Calculated properties

Formula  Space group  System  Method  Result  experiment
C14 ZrMn2  P6_3/mmc, hexagonal  ferromagnetic  PBEsol  lattice parameter along the a axis 4.858 Å; cell parameter along the c axis 8.096 Å; density ρ 8.073 g/cm3; mean nearest-neighbour (NN) spacing 2.556 Å  ZrMn2 (P63/mmc): a = 5.035 Å
BaAg2TiSe4  I222, orthorhombic  -  PBEsol  lattice parameter along the a axis 6.614 Å; lattice parameter b 7.488 Å; cell parameter along the c axis 8.386 Å; density ρ 5.731 g/cm3; mean nearest-neighbour (NN) spacing 2.554 Å; smallest first-neighbour distance of selenium 2.400 Å  -